First-principles data

* trigonal TeSbCl [P3m1]: r2SCAN+D3(BJ) ΔH_f -0.54 eV/atom
* rhombohedral MoW4Ta2 [R-3m], ε_[0001] = -2.4%, uniaxial: PET-OMat-S (machine-learned potential) strain energy E_s 8.029 meV atom⁻¹, uniaxial stress (+ tensile, − compressive) -6.712 GPa